DFT results

triclinic ZnCu$_{2}$GeS$_{2}$TeSe (P1, No. 1) by HISS+SOC (remark: doubtful: it includes the strain energy of another functional's geometry) => E$_{mix}$ (ref. Cu$_{2}$ZnGeS$_{2}$Te$_{2}$ and Cu$_{2}$ZnGeS$_{2}$Se$_{2}$, both C2) 7.932 meV/atom